{"compound": "Be3Cs2S4", "space_group": "Ibam", "method": "r²SCAN", "principal component of the electric field gradient at the cesium site [×10²¹ V/m²]": -9.38, "EFG asymmetry parameter η at the Cs site": 0.16, "unsigned quadrupole coupling constant (QCC) of Cs [MHz]": 0.778, "highest-frequency Cs NQR line [MHz]": 0.166, "principal component of the electric field gradient at the sulfur site [×10²¹ V/m²]": 3.35, "EFG asymmetry parameter η at the S site": 0.81}
{"compound": "AlIrSc", "space_group": "Pnma", "method": "r²SCAN", "principal component of the electric field gradient at the scandium site [×10²¹ V/m²]": -2.70, "EFG asymmetry parameter η at the Sc site": 0.37, "unsigned quadrupole coupling constant (QCC) of Sc [MHz]": 14.3, "highest-frequency Sc NQR line [MHz]": 3.03, "principal component of the electric field gradient at the aluminum site [×10²¹ V/m²]": 2.61, "EFG asymmetry parameter η at the Al site": 0.16}
{"compound": "BC2Nb4", "space_group": "Cmcm", "method": "r²SCAN", "principal component of the electric field gradient at the boron site [×10²¹ V/m²]": 0.70, "EFG asymmetry parameter η at the B site": 0.62, "unsigned quadrupole coupling constant (QCC) of B [MHz]": 0.685, "highest-frequency B NQR line [MHz]": 0.364, "principal component of the electric field gradient at the carbon site [×10²¹ V/m²]": -0.72, "EFG asymmetry parameter η at the C site": 0.31}
{"compound": "Br4Cl2Cs2Po", "space_group": "I4/mmm", "method": "r2SCAN+rVV10", "principal component of the electric field gradient at the bromine site [×10²¹ V/m²]": 32.1, "EFG asymmetry parameter η at the Br site": 0.02, "unsigned quadrupole coupling constant (QCC) of Br [MHz]": 239, "highest-frequency Br NQR line [MHz]": 120, "principal component of the electric field gradient at the chlorine site [×10²¹ V/m²]": 14.2, "EFG asymmetry parameter η at the Cl site": 0.00}
{"compound": "Ca2Na3O6Pu", "space_group": "C2/m", "method": "r2SCAN+U", "principal component of the electric field gradient at the calcium site [×10²¹ V/m²]": 2.40, "EFG asymmetry parameter η at the Ca site": 0.10, "unsigned quadrupole coupling constant (QCC) of Ca [MHz]": 2.36, "highest-frequency Ca NQR line [MHz]": 0.506}
{"compound": "WCr2Rh9", "space_group": "R3m", "method": "r²SCAN", "principal component of the electric field gradient at the tungsten site [×10²¹ V/m²]": -5.19, "EFG asymmetry parameter η at the W site": 0.00}
{"compound": "Ga4Pd3Sr2Zn", "space_group": "P-4m2", "method": "r²SCAN", "principal component of the electric field gradient at the strontium site [×10²¹ V/m²]": 2.21, "EFG asymmetry parameter η at the Sr site": 0.13, "unsigned quadrupole coupling constant (QCC) of Sr [MHz]": 16.3, "highest-frequency Sr NQR line [MHz]": 2.71, "principal component of the electric field gradient at the zinc site [×10²¹ V/m²]": 0.93, "EFG asymmetry parameter η at the Zn site": 0.00}
{"compound": "Ba3F12Sc2", "space_group": "P4/mbm", "method": "r²SCAN", "principal component of the electric field gradient at the scandium site [×10²¹ V/m²]": -2.03, "EFG asymmetry parameter η at the Sc site": 0.41, "unsigned quadrupole coupling constant (QCC) of Sc [MHz]": 10.8, "highest-frequency Sc NQR line [MHz]": 2.28}